rock-salt LiCl (Fm-3m) was studied in r²SCAN, where its TO phonon at Γ equals 192 cm⁻¹. Measurements on LiCl (Fm-3m) find a zone-centre TO phonon of 191 cm⁻¹ (table mostly at 300 K).
cesium sulphate (No. 62) was studied in r²SCAN+D3 (remark: the highest polar mode's), where its TO phonon at Γ equals 1136 cm⁻¹.
Within revPBE, 3C-SiC (F-43m) is found to have a TO phonon at Γ of 769 cm⁻¹. Experimentally, it has a zone-centre TO phonon of 796.2 cm⁻¹ (3C, zero-pressure intercept of fit to pressure data, Raman scattering).
cadmium(II) telluride was studied in BLYP, where its TO phonon at Γ equals 118 cm⁻¹. As measured, it has a zone-centre TO phonon of 141 cm⁻¹ (zincblende, approximate, fundamental infrared lattice vibration).
YAG (Y3Al5O12) (Ia-3d) was studied in revPBE+D3 (remark: the highest polar mode's), where its TO phonon at Γ equals 780 cm⁻¹.
rhombohedral chromic bromide was studied in HSE (remark: the highest polar mode's), where its TO phonon at Γ equals 312 cm⁻¹.
rock-salt PbTe (Fm-3m) was studied in DFT-LDA, where its TO phonon at Γ equals 47.0 cm⁻¹. As measured, it has a zone-centre TO phonon of 31 cm⁻¹ (NaCl structure).
Within PBE0, rock-salt cobaltous oxide (No. 225) is found to have a TO phonon at Γ of 345 cm⁻¹. Experiment gives it a zone-centre TO phonon of 349 cm⁻¹ (infrared).
Within HSE06+D3, NaCl-type indium(II) telluride is found to have a TO phonon at Γ of 96.5 cm⁻¹.
potassium triniobate (No. 63) was studied in RPBE (remark: the highest polar mode's), where its TO phonon at Γ equals 947 cm⁻¹.
Within GGA-PBE, rubidium cobalt trifluoride (No. 221) (remark: the highest polar mode's) is found to have a TO phonon at Γ of 326 cm⁻¹.
fluorite cadmium difluoride was studied in vdW-DF-cx, where its TO phonon at Γ equals 217 cm⁻¹. Experimentally, it has a zone-centre TO phonon of 202 cm⁻¹ (fluorite, infrared-active F1u mode).